Calculated properties

Si(001)-2×1 with adsorbed H on all spectator sites, band of the Si-Si stretch of SiH2 bonded to Cl and Si (mixed with the motion of the slab's own bonds; one mode per cell) at the reacting site after the step SiH2Cl2(g) → SiH2Cl* + Cl* (at the two atoms of one dimer (bare Si and bare Si)), lateral cell size 2.4 nm²
functional: r2SCAN+rVV10
remark: the product may have lower forms
harmonic vibrational frequency: 465 cm⁻¹
harmonic frequency with H replaced by D: 457 cm⁻¹